Simulation summary

At the r2SCAN+rVV10 level, C₁₀H₁₄Cl₂N₄O₇P₂ (C2/c, No. 15) shows an average QTAIM charge of C of 0.35 e, an average QTAIM charge of H of 0.38 e, an average QTAIM charge of P of 3.87 e, an average QTAIM charge of O of -1.54 e, an average QTAIM charge of N of -1.36 e and an average QTAIM charge of Cl of -0.22 e.

According to r2SCAN+rVV10, MgPaRb₂Se₄ (P2/m, No. 10) has an energy above the hull (EAH) of 25 meV atom⁻¹, a cohesive energy (E_coh) of 4.21 eV per atom, a ρ_calc of 5.19 g/cm3 and a formation enthalpy with spin-orbit coupling of -1.568 eV per atom.

According to DFT-r2SCAN, the 189Os Mössbauer effect in B₂Os₂Pr (Fddd, No. 70) has a δ(Os) relative to the ¹⁸⁹Ir source of -0.82 mm/s.

According to DFT-r2SCAN, Al₂CoNb (P4/mmm, No. 123) has a bulk modulus K of 162 GPa.

According to DFT-r2SCAN, Cu₂Li₇N₃ (R-3m, No. 166) has a r2SCAN gap without SOC of 0.32 eV.

At the DFT-r2SCAN level, Hg₂O₇Os₂ pyrochlore shows an Os spin moment magnitude (with SOC) of 0.94 Bohr magnetons.

At the DFT-r2SCAN level, Hf2TiNi2Pd2P4 (Pm) shows a C_abs/V of a small sphere in water (400–700 nm) of 14 μm²/μm³ and a C_abs/V of a small sphere in water (700–1350 nm) of 3.8 μm²/μm³.

According to r2SCAN + SOC, C₃₆H₄₂O₂ (P-1, No. 2) has a valence-band spin splitting Δv of 0.00 meV, a valence-band linear Rashba/Dresselhaus spin-splitting coefficient of 0.00 eV Å, a CB spin splitting of 0.00 meV and a conduction band spin splitting parameter αc of 0.00 eV Å.